compound & case & theory & remark & formation energy at -2% (001) biaxial strain relative to the unstrained crystal, charge state +2, Fermi level at the valence band maximum [meV] \\
\hline
rhombohedral perovskite LaAlO$_3$ & vacancy–Si complex (V$_\text{O}$–Si$_\text{Al}$), ground-state configuration in each charge state & HSE06 & rough, as the host's stress is far from linear; the pair may not be bound; the supercell may bias an open shell's anisotropy; it may have changed its form; not checked against measurements & -82 \\